pristine Co(0001), C atom (in CO; bonded to O, and to Co of the surface; one of 2 alike) of the adsorbed product of the step Co(C5H5)(CO)* → Co(C5H5)* + CO* (earlier: CoCp(CO)2 dissociates at its bond to CO), 1.19 nm⁻² coverage by r2SCAN+rVV10 (remark: the product may have lower forms) → bond distance R(C–O) 1.15 Å, carbon–cobalt bond distance to the surface 1.73 Å, vertical position with respect to the top non-H surface atom prior to adsorption 1.9 Å
bare Pt(111), ordered monolayer of the carboxylic acid C12H22O2 (R-COOH → RCOO* + ½ H2, R = undec-10-enyl), 3.75 molecules per nm², 1 per cell by rev-vdW-DF2 (remark: this kind of calculation missed its lab check; such tilts were far too large) → cant angle of the chains from the surface normal 47 degrees
Ir(acac)(CO)2* → Ir(acac)(CO)* + CO* on Ir(111) (O precoverage 7.4 nm⁻²), 1.61 nm² cell, acac: acetylacetonate by harmonic transition-state theory on rev-vdW-DF2 (remark: this method missed its lab check on clean surfaces' barriers; may be too fast, as any rise to the separated fragments isn't counted) → log10(k1/s⁻¹), forward step, T = 200 °C 6.9, log10(k1/s⁻¹), forward step, T = 300 °C 7.9, log10(k1/s⁻¹), forward step, T = 400 °C 8.6, log10 of the reactive sticking coefficient at 300 °C, neglecting site blocking by the layer 0.0
surface step CHCCHCHCHCC* + O* → CCCHCHCHCC* + OH* on the (100) face of rhodium by rev-vdW-DF2 → d(C–H) at the transition state for the bond being cleaved 1.37 Å, dTS(H-O), forming bond 1.35 Å, absolute value of the transition-state imaginary frequency, frozen slab 1704 cm⁻¹, net QTAIM charge on the adsorbate in the transition state -1.45 e, ΔZPE‡ (forward) -0.13 eV
Mg on Hf's site near the interface of monoclinic HfO2(001) on amorphous SiO2, distance from interface 2 into m-HfO2: 1.2 Å, site bonded to 7 oxygen atoms by DFT-HSE06 (remark: one site in one model) → total spin moment in charge state +2 0.00 μ_B, shortest bond length of the Mg atom, to O, charge state +2 1.997 Å, IAO charge of the Mg atom, charge state +2 1.65 e
amorphous In-Zn-O with In:Zn = 5:1, O atom (bonded to 3 In and 1 Zn at 2.07 to 2.46 Å), no defects, quench #3 by DFT-r2SCAN (remark: such values missed their lab check; a learned potential made the glass; the sign means little, as η is near 1) → ¹⁷O quadrupolar coupling constant C_Q -3.08 MHz, asymmetry parameter η of the electric field gradient tensor 0.96
quartz (SiO2) in P3_221, complex formed by a native O interstitial and a Zr atom occupying a Si lattice site, spin magnetic moments of 0 and 1 μB in charge states 0 and -1, respectively by r2SCAN + one-dimensional multiphonon theory with HSE06 coupling (remark: a lower electronic state was found; other routes probably dominate; such values missed their lab check badly, and real capture can be far faster) → hole capture cross section by direct multiphonon emission at 300 K for the defect in charge state -1 7e-15 cm²
aqueous scission of the Si-Si bond in SiH2-Si by OH⁻ together with N(CH3)4⁺ on the edge of a 10-atom silicon cage terminated with H, a cluster model of Si (100), extra explicit H2O: 3, etchant: 1 mol/L, preassociated, mechanism: associative by ωB97M-V/SMD//B3LYP-D4 (remark: this method missed its lab check; no saddle was found, so a constrained structure stands in for it) → ΔG‡ of TS2 (Si–Si scission, 25 °C) measured from the separated reactants 23.2 kJ mol⁻¹
α-Al2O3(0001) (hydroxylated, bridging OH: 15.3 nm⁻²), band of the bend of OH bonded to two Al (mixed with the bend of OH bonded to two Al and Hf; the lower in wavenumber of 2 such; one mode per cell) at the reacting site after the step O-H* + HfBr4 → O-HfBr3* + HBr, A_cell = 1.4 nm² by rev-vdW-DF2 (remark: not checked against measurements; the product may have lower forms) → IR intensity per cell from the dynamic dipole normal to the surface 11 km/mol
pristine Al(111), C atom (in C3H9Si; bonded to 3 H and Si; one of 3 alike) of the adsorbed product of the step SiHMe3 → SiMe3* + H*, 0.91 nm⁻² coverage by RPBE ΔSCF on r2SCAN+rVV10 geometries (remark: not checked against measurements; the product may have lower forms) → core-level C 1s binding-energy shift (relative to C bonded to 3 H and Si in gaseous SiHMe3, after adding the adsorbate-free surface's work function) -1.92 eV
bilayer of GaSe-type Ga2SSe (Se-Ga-Ga-S from the bottom) on SnS2 sliding from AbC AccA to AbC BaaB stacking, registry given bottom first, anions in caps, strained to a shared lattice constant a by r2SCAN+rVV10 (remark: not checked against measurements; the shear stress is rough) → interlayer shear strength (τ_max) starting from AbC AccA stacking 314 MPa
Ga atom at the Mo/Ta coincidence interface with Mo(110) ∥ bcc Ta(110), one solute atom per 0.63 nm², with Ta strained 1.1% and 1.1% to fit a 9:8 surface-cell match at 19.5° rotation by DFT-r2SCAN (remark: not checked against measurements; an idealized interface, with no sites tried inside the Ta; an atom of the conductor has entered the other material) → E_seg at the most favorable segregation site, relative to a substitutional site in bulk Mo (negative if bound) -0.46 eV
a-Ga2O3, O atom (bonded to 3 Ga; 3.81 Å from the defect) at interstitial H (charge +1; as a hydroxyl; nearest metals Ga at 2.4 Å, Ga at 2.4 Å, Ga at 2.5 Å, Ga at 2.5 Å and Ga at 2.6 Å) by DFT-r2SCAN (remark: such values missed their lab check; a learned potential made the glass) → ¹⁷O quadrupolar coupling constant C_Q 5.84 MHz, asymmetry parameter η of the electric field gradient tensor 0.38
ScAl in Pm-3m, K on Sc's site, rich limits set by the pure elements or spontaneous vacancies, ignoring other compounds by DFT-r2SCAN (remark: not checked against measurements; may not be converged with the cell's size) → dissolution energy of K from bulk K (Sc-rich) 3.07 eV, dissolution energy of K from bulk K (Al-rich) 2.08 eV
Fd-3m diamond containing 2.8×10²¹ cm⁻³ of substitutional As (1.56% of all C sites), periodically doped with neutral impurities, r2SCAN cell parameters from before doping, excluding SOC by DFT-r2SCAN (remark: the same calculation in HSE06 missed its lab check) → electron conductivity effective mass 0.463 mₑ, unscreened plasma energy ħω_p 2.87 eV
GaN:Sn (P63mc, [Sn] = 1.2×10²¹ cm⁻³, 2.78% of N sites), periodically doped with neutral impurities, r2SCAN cell parameters from before doping, excluding SOC by DFT-r2SCAN (remark: not checked against measurements) → Ω_cell × rms hole–dopant matrix element Mkk′ for k and k′ 0.61 Å⁻¹ apart at 0.17 eV from the band edge 60 eV Å³
Al,Gd-codoped polar orthorhombic (Pca2_1) HfO2 with Al on 6.25% and Gd on 6.25% of the cation sites and compensating vacancies on 3.12% of the O sites, σ = 0, Hf28Al2Gd2O62 SQS (one configuration), homogeneous P reversal through Pbcm, O anions traversing the metal planes by r2SCAN+rVV10 (remark: this method missed its lab check; the polar phase is strongly distorted; real films switch at far lower fields) → homogeneous-switching coercive field from the path's steepest slope, forward 16.1 MV/cm, ideal coercive field from the steepest point of the switching energy profile, backward 13.8 MV/cm
oxygen vacancy (V_O) close to the interface between amorphous Y2O3 and amorphous SiO2, 1.3 Å from interface 1 in a-SiO2, coordinated by 2 Si and 1 Y by DFT-HSE06 (remark: one site in one model) → total spin moment in charge state +1 1 μ_B, shortest Si-Y internuclear distance across the vacancy with the defect in charge state +1 3.11 Å, max. Hirshfeld spin per atom (Si, q = +1) 0.56 μ_B
Al0.25Ga0.75N with Si3N4 films on its polar faces, Si atom (bonded to 3 N at 1.71 to 1.75 Å; 1.8 Å from the defect's centre; 1.6 Å into the amorphous Si3N4 from the interface at the metal face (0001) of Al0.25Ga0.75N) at an N vacancy (charge +1; 1.2 Å into the amorphous Si3N4 from the interface at the metal face (0001) of Al0.25Ga0.75N) in a stack by r2SCAN ΔSCF on HSE06 geometries (remark: atoms' shifts narrowly missed their lab check; one small model of the interface; the frozen core made Si's shifts 12% too large in test molecules) → Si 2p binding energy shift relative to the average inside the defect-free amorphous Si3N4 -0.07 eV
4H-SiC, complex formed by a Ti atom occupying a Si lattice site and a Mg atom occupying a Si lattice site, Si_k–Si_k site pair, M(q = -1) = 1 μ_B, M(q = -2) = 0 μ_B by HISS + one-dimensional multiphonon theory with HSE06 coupling (remark: from an extrapolated curve; other routes probably dominate; such values missed their lab check badly, and real capture can be far faster) → hole capture cross section by direct multiphonon emission at 300 K for the defect in charge state -2 4.4e-16 cm²
suspended 8-cation-layer-thick membrane cut parallel to the (100) plane of polar orthorhombic HfO2 (Pmn2_1), H2O adsorbed on both surfaces at 3 per 39 Å² each, indexed to lattice parameters 3.4, 5.1 and 3.8 Å by r2SCAN on r2SCAN+rVV10 geometries (remark: not checked against measurements) → total energy referenced to the bulk monoclinic (P21/c) crystal and isolated H2O molecules at T = 0 K 88.0 meV per cation, ΔE_bulk of the parent phase relative to the m-phase (P21/c) 125.0 meV per cation
AlLuSi in Cmcm by r2SCAN + SOC + Boltzmann transport (remark: the same calculation in r2SCAN missed its lab check) → ρph along the a axis at 295 K 10.5 μΩ-cm, ρph along the b axis at 295 K 26.1 μΩ-cm, phonon-limited electrical resistivity along c at 295 K 13.6 μΩ-cm, phonon-limited electrical resistivity at 295 K, averaged over directions 14.5 μΩ-cm
gaseous NiF(iPr-amd), name: (N,N'-diisopropylacetamidinato)fluoronickel by binary-encounter-Bethe (BEB) theory on G0W0 levels//ωB97X-D3(BJ) (remark: not checked against measurements) → peak electron-impact TICS 29.9 Å², electron energy at the ionization cross section maximum 86 eV
bare monoclinic ZrO2(001), ordered monolayer of the phosphonic acid C10H6F17O3P (R-PO(OH)2 → RPO3H* + H*, R = 1H,1H,2H,2H-perfluorodecyl, H* on a surface anion), 3.73 molecules per nm², 1 per cell by rev-vdW-DF2 (remark: not checked against measurements; the surface may rebuild to a lower form) → reaction energy per molecule relative to the uncoated surface and gas-phase molecules (negative = favorable) -3.94 eV, reaction energy per unit area relative to the uncoated surface and gas-phase molecules (negative = favorable) -14.7 eV/nm²
non-crystalline InGaZnO4 carrying 6.9 OH per nm² of surface, In atom (bonded to 3 N, and to O of the surface) of intact adsorbed In(NMe2)3, 0.86 nm⁻² coverage by r2SCAN ΔSCF on r2SCAN+rVV10 geometries (remark: its lab check passed, but had no case like this; one small patch, and a learned potential made the glass; the surface is metastable, as it has a lower form) → In 3d5/2 chemical shift referenced to the substrate's own In 3d5/2 line 1.18 eV, In 3d5/2 initial-state shift vs. the substrate line 1.19 eV, final-state contribution to the In 3d5/2 core-level shift relative to the substrate peak -0.01 eV
gaseous Ru(C2H4)(CO)3, name: tricarbonyl(ethylene)ruthenium by binary-encounter-Bethe (BEB) theory on G0W0 levels//ωB97X-D3(BJ) (remark: not checked against measurements) → peak electron-impact TICS 20.9 Å², electron energy at the ionization cross section maximum 82 eV
the reaction Ru(EtCp)(dmpd)* → Ru(CH3C(CH2)CHC(CH2)CH2)(EtCp)* + H* on Ru(10-15) precovered with 5.9 NH per nm², 1.69 nm² cell, dmpd: 2,4-dimethylpentadienyl by optB88-vdW//rev-vdW-DF2 (remark: the same calculation in rev-vdW-DF2 missed its lab check on clean surfaces' barriers; the barrier may be far too high, as the path may not begin at the reactant's lowest pose; the layer rearranges into a higher form than its reference, and a lower one may exist; the search may have missed a lower arrangement of the layer) → apparent activation energy relative to the gas-phase reactant -0.70 eV
oxygen vacancy with 2 incorporated hydrogen atoms near the interface of amorphous HfO2 on amorphous Al2O3, at a depth of 0.1 Å in amorphous Al2O3 from interface 1 by DFT-HSE06 (remark: one site in one model; includes a wider rearrangement of the stack; this method missed its lab check) → (+2/0) charge transition level above the VBM of amorphous HfO2 3.74 eV
metal-ferroelectric-metal stack of (001)-oriented P4mm PbZr0.5Ti0.5O3 and Ir(001) electrodes at zero bias, 17 cation planes thick, ending in PbO, ordered alloy, fcc Ir strained to fit the film, abrupt single-domain model by r2SCAN+rVV10 (remark: the same calculation in HSE06 missed its lab check) → electron barrier Φe at the interface with negative bound polarization charge 1.40 eV, electron Schottky barrier height with polarization pointing toward the interface 1.51 eV, hole Schottky barrier height with polarization pointing away from the interface 1.40 eV, Φp (P pointing toward the interface) 1.29 eV
solid Re(C5HMe4)O3 (C5HMe4 has SMILES Cc1c(C)c(C)[cH-]c1C), molecular crystal, space group P21/c by rev-vdW-DF2 (remark: this method missed its lab check on differences between like compounds; probably too high, as the crystal has no thermal expansion or disorder) → subl. entropy (298 K, 1 bar) 220 J/(mol K)
nitrided SiO2 layer on the basal faces of 4H-SiC, O atom (bonded to 2 Si at 1.60 to 1.71 Å with an angle of 128°; 2.2 Å from the defect's centre; 4.1 Å into the amorphous SiO2 from the interface at the Si face (0001) of 4H-SiC) at interstitial H (charge -1; 2.1 Å into the amorphous SiO2 from the interface at the Si face (0001) of 4H-SiC) in a stack by HSE06 ΔSCF (remark: atoms' shifts narrowly missed their lab check; one small model of the interface) → O 1s binding energy shift relative to the average inside the defect-free amorphous SiO2 -2.13 eV
surface reaction Al(CH3CH(CH2)CH3)3(a) → Al(CH3CH(CH2)CH3)2(a) + CH3CH(CH2)CH3(a) on Al/Sc-terminated Al3Sc(111) with a preadsorbed N(CH3)2 density of 3.4 nm⁻², lateral cell area: 2.03 nm² by harmonic transition-state theory on optB88-vdW//rev-vdW-DF2 (remark: the same calculation in rev-vdW-DF2 missed its lab check on clean surfaces' barriers; the layer rearranges into a higher form than its reference, and a lower one may exist; the barrier may be far too high, as the top wasn't joined to the reactant; getting through the layer probably has a higher barrier; no saddle, as the path falls straight to the products; may be too fast, as any rise to the separated fragments isn't counted) → log10(k1/s⁻¹), forward step, T = 200 °C 5.7, log10(k1/s⁻¹), forward step, T = 300 °C 6.4, log10(k1/s⁻¹), forward step, T = 400 °C 6.9, log10 of the reactive sticking coefficient at 300 °C, neglecting site blocking by the layer -5.9